formula  symmetry  system  theory  result
La2NiAlO6  P4/mmm  -  MACE-MPA-0 (machine-learned potential)  elastic constant C44 117.1 GPa; isotropic Poisson ratio (VRH) 0.265; polycrystalline longitudinal sound velocity 6.890 km/s; polycrystalline transverse sound velocity 3.896 km/s; Debye characteristic temperature from elastic data 573.5 K
tetragonal HfTaC2  No. 123  fixed TiTaC2 cell  SevenNet-l3i5 (machine-learned potential)  elastic constant C44 155.2 GPa; isotropic Poisson ratio (VRH) 0.283; polycrystalline longitudinal sound velocity 6.878 km/s; polycrystalline transverse sound velocity 3.782 km/s; Debye characteristic temperature from elastic data 568.5 K
tetragonal InGa4As5  No. 82  -  GFN1-xTB (tight binding)  elastic constant C44 34.00 GPa; isotropic Poisson ratio (VRH) 0.304; H_V (empirical estimate) 4.071 GPa; polycrystalline longitudinal sound velocity 4.263 km/s; polycrystalline transverse sound velocity 2.261 km/s; Debye characteristic temperature from elastic data 260.1 K
TaFePtNi  P4mm  -  PET-OMat-S (machine-learned potential)  elastic constant C44 115.2 GPa; isotropic Poisson ratio (VRH) 0.325; polycrystalline longitudinal sound velocity 4.521 km/s; polycrystalline transverse sound velocity 2.304 km/s; Debye characteristic temperature from elastic data 318.0 K
rhombohedral CdHfO3  No. 161  -  SevenNet-0+D3(BJ) (machine-learned potential)  elastic constant C44 73.60 GPa; isotropic Poisson ratio (VRH) 0.320; polycrystalline longitudinal sound velocity 5.491 km/s; polycrystalline transverse sound velocity 2.827 km/s; Debye characteristic temperature from elastic data 402.1 K
tetragonal SrSbP  No. 129  -  SevenNet-l3i5 (machine-learned potential)  elastic constant C44 0.99 GPa; isotropic Poisson ratio (VRH) 0.386
trigonal Ta2HfNbCo6Ge2  No. 156  -  MACE-MPA-0 (machine-learned potential)  elastic constant C44 64.64 GPa
rhombohedral Al4Cr3C6  No. 166  -  PET-OMat-S (machine-learned potential)  elastic constant C44 116.3 GPa
MgZn2O3  P3m1  -  MACE-MPA-0 (machine-learned potential)  elastic constant C44 38.71 GPa; isotropic Poisson ratio (VRH) 0.351; polycrystalline longitudinal sound velocity 6.353 km/s; polycrystalline transverse sound velocity 3.045 km/s; Debye characteristic temperature from elastic data 441.4 K
InGa3S4  P3m1  -  PET-OMat-S+D3(BJ) (machine-learned potential)  elastic constant C44 11.20 GPa; isotropic Poisson ratio (VRH) 0.231
Cd2SeTe  R3m  -  Stillinger-Weber (force field)  elastic constant C44 22.51 GPa; isotropic Poisson ratio (VRH) 0.281; polycrystalline longitudinal sound velocity 3.701 km/s; polycrystalline transverse sound velocity 2.042 km/s; Debye characteristic temperature from elastic data 216.3 K
trigonal Pb2SSe  No. 156  -  GGA-PBEsol  elastic constant C44 11.85 GPa
tetragonal HfVO4  No. 109  -  SevenNet-l3i5 (machine-learned potential)  elastic constant C44 78.96 GPa; isotropic Poisson ratio (VRH) 0.308; polycrystalline longitudinal sound velocity 6.418 km/s; polycrystalline transverse sound velocity 3.380 km/s; Debye characteristic temperature from elastic data 497.5 K
Ni2InSb  P4/mmm  -  PET-OMat-S (machine-learned potential)  elastic constant C44 11.80 GPa; isotropic Poisson ratio (VRH) 0.449; polycrystalline longitudinal sound velocity 3.639 km/s; polycrystalline transverse sound velocity 1.107 km/s; Debye characteristic temperature from elastic data 148.1 K
Al4P3As  I-42m  -  GFN1-xTB (tight binding)  elastic constant C44 47.68 GPa; isotropic Poisson ratio (VRH) 0.279; H_V (empirical estimate) 5.433 GPa; polycrystalline longitudinal sound velocity 6.630 km/s; polycrystalline transverse sound velocity 3.670 km/s; Debye characteristic temperature from elastic data 438.3 K
rhombohedral CsLaCl4  No. 166  fixed CsLuCl4 cell  SevenNet-l3i5 (machine-learned potential)  elastic constant C44 14.24 GPa